Simulation summary

Calculations on Co9Hf16N10Ni65 glass with DFT-r2SCAN (remark: a learned potential made the glass; the density missed its lab check) yield a mean coordination by solid-angle shells of 11.283 and a mean bond length by solid-angle shells of 2.535 Å.